First-principles data

Within r2SCAN, a neutral S vacancy (next to 1 Mg and 3 Zn) in MgZn2S3 (P31m) (36-atom cell, from the pure elements) is found to have a formation energy of 4.3 eV.
Within LDA, V$_\text{Cs}^{0}$ (site 1 of 3) in Cs$_3$KS$_2$ (P$\bar{4}$m2, No. 115) (24-atom cell) (remark: doubtful: the moment doesn't fit the electron count, so bands are partly filled on this k-mesh) is found to have a net spin moment of the cell of 0.595 μB and a largest spin moment on one atom of 0.046 μB.
In$_\text{Mg}$ in MgSc$_3$Au$_2$ (Pmc2$_1$, No. 26) (1 in 4) was studied in HSE06 (remark: doubtful: it includes the strain energy of another functional's geometry), where its substitution energy equals -0.3 eV.
the (100) marcasite-type RuN$_2$ surface (6.1 Å film) was studied in r2SCAN (remark: doubtful: it includes the strain energy of another functional's geometry), where its surface energy equals 2.7 J/m2.
The (110) surface of Fe4Al3Si (P4/mmm) (4.0 Å film) was studied in PBEsol+SOC, where its density of states within about 0.2 eV of the Fermi level equals 1.003 states/eV per atom, its largest spin moment on one atom equals 1.964 μB and its largest orbital moment on one atom, in size equals 0.063 μB.
Pb substituting for Hf (site 1 of 2) in Hf2TaNb3N6 (P3m1) (1 in 8) was studied in HSE06, where its substitution energy equals 7.7 eV.
B$_\text{P}^{0}$ in B$_5$N$_3$P$_2$ (Imm2, No. 44) (70-atom cell, from the pure elements) was studied in r2SCAN+D3(BJ) (remark: doubtful: it includes the strain energy of another functional's geometry), where its formation energy equals 0.8 eV.
Within HSE06, Sn$_\text{Ga}$ (11-fold site) in YZnGa$_5$ (P4/mmm, No. 123) (1 in 20) is found to have a substitution energy of 0.4 eV.
Within BEEF-vdW, N$_\text{S}$ in Pu$_2$O$_2$S (P$\bar{3}$m1, No. 164) (1 in 6) (remark: doubtful: it includes the strain energy of another functional's geometry) is found to have a substitution energy of 2.6 eV.
Ag$_\text{Rh}$ in ScHfRhZn (F$\bar{4}$3m, No. 216) (1 in 8) was studied in r2SCAN, where its density of states within about 0.4 eV of the Fermi level equals 0.627 states/eV per atom.
L21 ScNi$_2$Ga was studied in HSE12, where its density of states within about 0.4 eV of the Fermi level equals 0.408 states/eV per atom.
Fe$_\text{Co}$ in LaCoN$_3$ (C2/m, No. 12) (8.33% Fe) was studied in WC, where its net spin moment of the cell equals 1 μB and its largest spin moment on one atom equals 1.052 μB.
N$_\text{O}$ (site 2 of 7) in BaCdP$_2$O$_7$ (P$\bar{1}$, No. 2) (1 in 28) was studied in r2SCAN, where its net spin moment of the cell equals 1 μB and its largest spin moment on one atom equals 0.538 μB.
The (100) surface of CeNi2As2 (P4/nmm) (6.3 Å film) was studied in r2SCAN, where its work function equals 4.0 eV.
Within r2SCAN, V$_\text{Co}^{0}$ in Ba$_2$LaCo$_2$TaO$_8$ (P4/mmm, No. 123) (28-atom cell) is found to have a mean outward shift of the defect site's first shell of neighbours of 0.197 Å and a largest shift of a host atom of 0.291 Å.
V$_\text{Cr}^{0}$ (site 1 of 3) in Ta$_3$VCr$_7$Al (P3m1, No. 156) (36-atom cell, from the pure elements) was studied in PET-OMat-S (machine-learned potential), where its formation energy equals 2.6 eV.